{"formula": "ferroelectric orthorhombic HfO2", "case": "hydrogen interstitial (H_i), N↑ − N↓ equivalent to 0 μB at q = +1 and 1 μB at q = 0", "xc": "HSE06 + one-dimensional multiphonon theory", "remark": "one charge is never the lowest (negative U); from an extrapolated curve; other routes probably dominate; near or past the s-wave limit, so it only shows fast capture; such values missed their lab check badly, and real capture can be far faster", "direct non-radiative multiphonon capture cross-section for electrons at 300 K, defect initially in charge state +1 [cm²]": 3.1e-15, "direct non-radiative multiphonon capture cross-section for electrons at 150 K, defect initially in charge state +1 [cm²]": 1.8e-15, "direct non-radiative multiphonon capture cross-section for electrons at 450 K, defect initially in charge state +1 [cm²]": 4.3e-15, "electron trapping coefficient at 300 K via direct multiphonon emission, trap charge state +1 prior to capture [cm³/s]": 2.6e-08, "thermal activation energy of σn near 300 K, electron capture at q = +1 [eV]": 0.02}